Compound & Space group & Theory & Result \\
\hline
CaAgPaS4 & Imma, no. 74 & r2SCAN+rVV10 & electric field gradient Vzz at Ag -2.04 ×10²¹ V/m²; Ag-site field-gradient asymmetry parameter 0.99; electric field gradient Vzz at Ca 1.28 ×10²¹ V/m²; Ca-site field-gradient asymmetry parameter 0.10; magnitude of CQ(Ca) 1.26 MHz; highest NQR transition frequency for Ca 0.270 MHz \\
FeCoAl2 & P4/mmm, no. 123 & DFT-r2SCAN & electric field gradient Vzz at Fe -3.49 ×10²¹ V/m²; Fe-site field-gradient asymmetry parameter 0.00; electric field gradient Vzz at Co 2.96 ×10²¹ V/m²; Co-site field-gradient asymmetry parameter 0.00; magnitude of CQ(Co) 30.0 MHz; highest NQR transition frequency for Co 6.44 MHz \\
Na2BaMn(PO4)2 & P-3m1, no. 164 & r2SCAN+U & electric field gradient Vzz at P -1.85 ×10²¹ V/m²; P-site field-gradient asymmetry parameter 0.00 \\
Mg3Rh4Si & R-3m, no. 166 & DFT-r2SCAN & electric field gradient Vzz at Si -1.74 ×10²¹ V/m²; Si-site field-gradient asymmetry parameter 0.00 \\
K4VF6 & R-3c, no. 167 & r2SCAN+U & electric field gradient Vzz at V 0.114 ×10²¹ V/m²; V-site field-gradient asymmetry parameter 0.00; magnitude of CQ(V) 0.143 MHz; highest NQR transition frequency for V 0.031 MHz; electric field gradient Vzz at F 3.90 ×10²¹ V/m²; F-site field-gradient asymmetry parameter 0.20 \\
Ca3Zn2Ga9 & Immm, no. 71 & DFT-r2SCAN & electric field gradient Vzz at Zn 1.33 ×10²¹ V/m²; Zn-site field-gradient asymmetry parameter 0.24; magnitude of CQ(Zn) 3.92 MHz; highest NQR transition frequency for Zn 1.16 MHz \\
CsRb2Pa3S8 & Cm, no. 8 & r2SCAN+rVV10 & electric field gradient Vzz at Cs -11.0 ×10²¹ V/m²; Cs-site field-gradient asymmetry parameter 0.13; magnitude of CQ(Cs) 0.912 MHz; highest NQR transition frequency for Cs 0.195 MHz \\
LaRh5Ge2 & Immm, no. 71 & DFT-r2SCAN & electric field gradient Vzz at La -1.70 ×10²¹ V/m²; La-site field-gradient asymmetry parameter 0.83; magnitude of CQ(La) 8.49 MHz; highest NQR transition frequency for La 1.68 MHz; electric field gradient Vzz at Ge 7.29 ×10²¹ V/m²; Ge-site field-gradient asymmetry parameter 0.42 \\